Calculated properties

Task: estimate the r²SCAN with half a core hole result for an O atom (neighbours Ga at 1.84 Å (which has 4 O), Ga at 1.93 Å (5 O), In at 2.10 Å (5 O), Zn at 2.30 Å (5 O)) in amorphous phase of In-Ga-Zn-O with 1:2:1 cation stoichiometry (quenched, defect-free, sample ID 1, 1 eV broadening applied, energy calibrant: measured ZnO peak) (remark: not checked against measurements; a learned potential made the glass).
Answer: oxygen K-edge photoabsorption cross section at peak 1 of 2 1.08 Mb and cross section at the 2nd of 2 maxima in the O K-edge NEXAFS 1.26 Mb

Task: estimate the ωB97X-D3(BJ) result for gaseous Si2Me6⁺ (doublet, cation of: hexamethyldisilane).
Answer: ZPE correction 6.065 eV

Task: estimate the rev-vdW-DF2//r²SCAN+rVV10 result for the reaction OH(surface) + HF(g) → F(surface) + H2O(g) on α-quartz SiO2(0001) with 9.7 geminal silanols per nm², after replacing 3.5 OH per nm² by F (1.44 nm^2 surface supercell) (remark: not checked against measurements).
Answer: mean ΔE_rxn from zero up to this coverage -0.15 eV and coverage-averaged reaction energy, 0.7 nm⁻² → this coverage -0.17 eV

Q: What does rev-vdW-DF2 give for the reaction dmap* → CH3CHCH2N(CH3)CH3* + O* on Al-terminated θ-CuAl2(001) (dmap: 1-dimethylamino-2-propoxide) (remark: this method missed its lab check; a structure isn't fully relaxed)?
A: The activation energy (Ea) relative to the adsorbed reactant state is 1.02 eV.

Task: estimate the RPBE//rev-vdW-DF2 result for the reaction TiHNF* → TiHF* + N* on N/Ti-terminated TiN(100) (remark: this method puts whole depositions too far uphill).
Answer: ΔE of reaction with adsorbates at infinite separation 2.93 eV

Q: What does HSE06 on r²SCAN geometries give for Sb dopant at an Ge lattice site, 1/2⟨110⟩{001} Lomer edge dislocation, in Ge (Fd-3m, no. 227) (Burgers vector 1/2⟨110⟩, line along ⟨110⟩, glide plane (001), core structure: 5/7 ring, one defect per 16.1 Å of line) (remark: not checked against measurements; an electronic state is unsure; the crystal between the cell's cores is strongly sheared)?
A: The equilibrium charge state q at the dislocation core for EF = E_VBM + 12% of Eg is 1 e and the lowest-formation-energy charge state in the bulk crystal, EF − EV = 12% of Eg is 1 e.

Q: What does r2SCAN give for Cd_Hf at the (0001) I2 stacking fault in Hf (P6_3/mmc, no. 194) (remark: this method missed its lab check)?
A: The change in fault energy per 1% of sites, estimated for a dilute random solid solution is -20.9 mJ/m².

Q: What does optB88-vdW//rev-vdW-DF2 give for Al/Co-terminated CoAl(110) with adsorbed CH3NH2 (remark: the same calculation in rev-vdW-DF2 missed its lab check)?
A: The surface binding energy of the adsorbate, Eb (negative if bound) is -1.10 eV and the formation energy w.r.t. CH4(g) + NH3(g) + H2(g) is -0.07 eV.

Task: estimate the ωB97M-V//ωB97X-D3(BJ) result for the gas-phase ion-pair formation e⁻ + Pt(cod) → Pt⁻ + cod⁺ + e⁻ (cod: 1,5-cyclooctadiene) (remark: not checked against measurements).
Answer: minimum energy thermochemically required for the reaction at 0 K 9.03 eV

Q: What does r2SCAN give for a Ga atom (bonded to 4 O; 3.11 Å from the defect) at an O vacancy (charge 0; the missing O was bonded to 1 In, 1 Ga and 1 Zn; nearest metals Zn at 1.5 Å, Ga at 1.6 Å, In at 2.5 Å, Ga at 3.1 Å and Ga at 3.1 Å) in amorphous phase of In-Ga-Zn-O with 1:3:2 cation stoichiometry (remark: not checked against measurements; a learned potential made the glass; with the core hole its sign may differ)?
A: The Ga 1s binding energy shift in the initial-state approximation, relative to the Ga mean in the pristine film is 0.28 eV and the initial-state Ga 1s core-level binding energy shift relative to the same atom in the defect-free structure is 0.12 eV.

Q: What does HSE06 give for oxygen vacancy (V_O) in amorphous indium gallium zinc oxide with In:Ga:Zn = 5:1:3 (O environment 2In + 2Zn, 7-site mean) (remark: a learned potential made the glass; not checked against measurements)?
A: The lowest single-hop migration barrier of the vacancy in charge state +2 is 0.67 eV.

Task: estimate the r²SCAN + one-dimensional multiphonon theory with HSE06 coupling result for Rh in an interstitial position in sapphire (Al2O3) (overall spin moment 0 μB when the defect charge is +3, 1 μB when it is +2, metastable arrangement when it is +3) (remark: from an extrapolated curve; other routes probably dominate; such values missed their lab check badly, and real capture can be far faster).
Answer: direct nonradiative multiphonon electron capture cross section at T = 300 K, initial charge state +3 6.4e-23 cm²

Q: What does LAK on r²SCAN geometries give for a Zn atom (bonded to 5 O at 1.93 to 2.32 Å) in amorphous phase of In-Ga-Zn-O with 3:1:2 cation stoichiometry (pristine, quenched model 7) (remark: such values missed their lab check; a learned potential made the glass)?
A: The zinc-67 quadrupolar coupling C_Q is 21.7 MHz.

Task: estimate the HISS result for B in an interstitial position in baddeleyite-type HfO2 (overall spin moment 0 μB when the defect charge is +3, 1 μB when it is +2, metastable arrangement when it is +2) (remark: one charge is never the lowest (negative U); the host also self-traps holes; such values missed their lab check).
Answer: FWHM at 0 K of the luminescence from hole capture by a centre of charge +2 0.55 eV

Task: estimate the harmonic transition-state theory on rev-vdW-DF2 result for the reaction Rh(acac)(cod)* → Rh(CH3C(O)CHC(CH2)O)(cod)* + H* on Rh(111) precovered with 3.8 NH per nm² (1.57 nm² cell, acac: acetylacetonate, cod: 1,5-cyclooctadiene) (remark: this method missed its lab check on clean surfaces' barriers; the barrier may be too high, as the path starts above the reactants' lowest state; may be too fast, as any rise to the separated fragments isn't counted).
Answer: base-10 logarithm of the forward reaction rate constant in s⁻¹ at 200 °C 6.4, base-10 logarithm of the forward reaction rate constant in s⁻¹ at 300 °C 7.6 and base-10 logarithm of the forward reaction rate constant in s⁻¹ at 400 °C 8.4

Q: What does LAK on r²SCAN geometries give for an O atom (bonded to 1 In and 3 Zn; 3.26 Å from the defect) at an O vacancy holding one H (charge -1; as H on metal; the missing O was bonded to 1 In, 1 Ga and 2 Zn; nearest metals In at 1.7 Å, In at 2.1 Å, Zn at 2.2 Å, Ga at 2.7 Å and Zn at 3.2 Å) in amorphous In-Ga-Zn oxide (In:Ga:Zn = 1:1:2) (remark: such values missed their lab check; a learned potential made the glass; metals trap two of the electrons, and in HSE06 such forms are almost never as stable as charge +1; includes a lasting rearrangement of the glass)?
A: The ¹⁷O quadrupolar coupling constant C_Q is -0.90 MHz.

Task: estimate the r2SCAN result for slip by [001] on (010) in PdSi (Pnma) (between atomic planes 1.72 Å apart, axes b < a < c) (remark: not checked against measurements).
Answer: unstable SFE with out-of-plane relaxation only 1268 mJ/m², fractional slip displacement at the energy maximum, relaxed only along the plane normal 0.25 and ideal shear strength (atoms relaxed only normal to the slip plane) 14.39 GPa

Task: estimate the r²SCAN+rVV10 result for the reaction HfCp2Me2 → Hf(C5H5)2Me* + Me* (HfCp2Me2 = bis(cyclopentadienyl)dimethylhafnium) at a full inhibitor layer of ethanol (bound by EtOH → C2H5O* + ½ H2; 6.7 per nm²) on bare W(110) (1.48 nm² cell) (remark: not checked against measurements; a product has no bond to the surface, and might desorb; the inhibitors move aside, over an unknown barrier).
Answer: ΔE, separated reactants → adsorbed products 0.89 eV

Q: What does harmonic transition-state theory on RPBE//rev-vdW-DF2 give for Br2(a) → 2 Br(a) on MoSi2(112) (tetragonal, Si termination) (remark: the path may rise further; only an estimate, as no saddle converged)?
A: The base-10 logarithm of the forward reaction rate constant in s⁻¹ at 200 °C is 11.9, the base-10 logarithm of the forward reaction rate constant in s⁻¹ at 300 °C is 12.0, the base-10 logarithm of the forward reaction rate constant in s⁻¹ at 400 °C is 12.0, the log10 of the reverse reaction rate per site in s⁻¹ at unit coverages and 300 °C is -10.3 and the log10 of the reactive sticking probability at 300 °C is 0.0.

Q: What does r²SCAN+rVV10 with PBEsol's Born charges and ε∞ give for a rutile TiO2/SiO2 (110) superlattice (3 and 1 cation planes in turn, stress-free, space group Pmma, the ideal rutile cell's axes a ≤ b, single domain at 0 K and fixed strain) (remark: this method missed its lab check; functionals give different space groups; undoped rutile TiO2 comes out much too soft)?
A: The out-of-plane εr between E = ±1 MV/cm is 43.2, the induced polarization perpendicular to the layers at E = 1 MV/cm is 3.74 μC/cm² and the energy-storage density W at E = 1 MV/cm (E ⊥ layers) is 1.86 J/cm³.

Q: What does rev-vdW-DF2 give for the reaction Zn(C2H5)* + RuOF4* → Zn(C2H5)F* + RuOF3* on Ru(0001)?
A: The Ru-F bond length in the transition state (breaking bond) is 2.33 Å, the forming Zn-F bond distance at the TS is 3.16 Å, the magnitude of the TS imaginary frequency with the slab atoms held fixed is 83 cm-1, the transition-state net Bader charge of the adsorbate is -1.35 e and the E_ZPE(TS) − E_ZPE(IS) is -0.03 eV.

Q: What does r²SCAN-D4/SMD//B3LYP-D4 give for the aqueous oxidation of the Si-Si bond of SiH2(OH)-SiH2BH3⁻ (a cluster model of boron-doped silicon) by peracetic acid (3 further explicit waters, etchant at 1 mol/L, multistep oxidation) (remark: this method missed its lab check)?
A: The Gibbs free energy of the reactant complex relative to the separated reactants at 25 °C is 17.0 kJ mol⁻¹, the G_rel of the 1st TS (forming Si–O bond, 25 °C, zero at separated reactants) is 82.6 kJ mol⁻¹, the Gibbs energy of the addition intermediate at 25 °C measured from the isolated reactants is 40.5 kJ mol⁻¹, the Gibbs energy of the second transition state relative to the separated reactants (2 Si-O bonds form, Si-Si breaks and O-O breaks, 25 °C) is 51.8 kJ/mol and the ΔG of the product complex vs. separated reactants (25 °C) is -504.5 kJ mol⁻¹.

Task: estimate the HSE06 on r²SCAN geometries result for an In atom (bonded to 5 O at 2.00 to 2.31 Å) in a-InGaZnO4 (low density, 4.75 g/cc) (pristine, quenched model 7) (remark: such values missed their lab check, which had only other elements; a learned potential made the glass).
Answer: C_Q (e²qQ/h) of ¹¹⁵In 296 MHz

Q: What does HSE06 give for a H–Sn defect pair (H_i–Sn_Si) in Si-I (charge 0, spin 1/2, about C3v symmetry, nucleus: Sn with 4 Si at 2.55 to 2.83 Å, part of the defect and with the most spin) (remark: this charge is never the stable one; sensitive to the k-mesh; the isotropic part lacks core polarization)?
A: The principal ¹¹⁹Sn hyperfine coupling constant of smallest magnitude is -1297 MHz, the intermediate-magnitude principal value of the ¹¹⁹Sn hyperfine tensor is -1297 MHz and the tin-119 hyperfine tensor eigenvalue with the largest absolute value is -2164 MHz.